{"formula": "GaN3Sc2", "sg": "P2/m", "xc": "DFT (r2SCAN)", "formation energy [eV/atom]": -1.48}
{"formula": "Au2MgS2", "sg": "C222", "xc": "r²SCAN+rVV10", "calculated band gap [eV]": 1.43}